{"compound": "compacted amorphous SiO2", "system": "one He atom, single-cell bottleneck in a ring containing 8 silicon and 8 oxygen atoms, center-to-nearest-atom distance 1.93 Å in the pristine glass, closest approach 2.23 Å between He and O, evaluated at the transition state", "method": "r2SCAN+rVV10", "remark": "the glass is a bond-switching model", "Bader charge of He [e]": -0.02, "largest displacement of an atom of the glass [Å]": 0.37, "strain energy of the glass [eV]": 0.17}